compound	symmetry	case	functional	remark	result	observed
Co2Pd2Ni	I4mm	-	MACE-MPA-0 (machine-learned potential)	-	formation energy per atom 0.00 eV per atom	-
SrAl2P2	P63/mmc	neutral Al-on-P antisite, 40-atom cell	PBEsol	doubtful: the moment doesn't fit the electron count, so bands are partly filled on this k-mesh	total spin magnetic moment of the cell 1.778 μB; maximum local spin moment 0.150 μB	-
Ba4SrInGa5	#187	Al on the Ga site (3-fold site), sublattice concentration 1/20	SG4	-	density of electronic states g(E) within roughly 0.4 eV on either side of the Fermi level 0.592 states/eV per atom	-
PtAuCuIn	#119	-	PBEsol	-	volume 15.8 Å³/atom	-
SiTe	#164	-	r²SCAN	-	density of electronic states g(E) within roughly 0.4 eV on either side of the Fermi level 0.210 states/eV per atom	-
PtS	#84	-	r²SCAN+SOC	-	calculated largest energy gap near the Fermi level 0.395 eV; calculated E_LUMO − E_HOMO 0.395 eV	PtS (P42/mmc): optical gap 0.8 eV (298 K)
Ti5CuAl4	P4/mmm	-	r²SCAN	-	density of electronic states g(E) within roughly 0.2 eV on either side of the Fermi level 0.808 states/eV per atom; G_VRH 72.11 GPa; E_VRH 181.2 GPa; elastic stiffness constant C11 201.6 GPa; elastic stiffness constant C12 73.23 GPa; elastic stiffness constant C13 95.63 GPa	-
La4N2Se3	#15	S on the N site, sublattice concentration 1/8	r²SCAN	-	cell length a 13.34 Å; cell length b 10.45 Å; cell parameter along the c axis 6.760 Å; ⟨dNN⟩ (dopant site, 4-fold coordination) 2.728 Å; lattice volume change on a per-atom basis 2.400 %	-